A neutral P vacancy (next to 2 B) in Al5B2P7 (space group Cm) (28-atom cell, from the pure elements) was studied in DFT-PBEsol (remark: doubtful: it relaxed to a cell whose proportions differ from the given one's by over 8%), where its defect formation energy equals 3.90 eV.
The neutral V$_{In}$ defect (site 2 of 2) in GaIn$_2$Sb$_3$ (space group P3m1) (supercell of 24 atoms) was studied in DFT-PBE, where its density of states within about 0.4 eV of the Fermi level equals 0.345 states/eV per atom.